Calculated properties

## V_O + NH complex near the a-SiO2/a-InGaZnO4 interface, 5.6 Å from interface 1 on the amorphous SiO2 side
HSE06 results
remark: one site in one model; this method missed its lab check
isotropic hyperfine coupling constant A_iso of the 14N nucleus with the most spin density, charge state +1: 26.6 MHz

## N-decorated O vacancy near the interface of amorphous Al2O3 on amorphous InGaZnO4, 1.6 Å from interface 2 on the amorphous InGaZnO4 side
HSE06 results
remark: one site in one model; this method missed its lab check
isotropic hyperfine coupling constant A_iso of the 14N nucleus with the most spin density, charge state +2: 40.8 MHz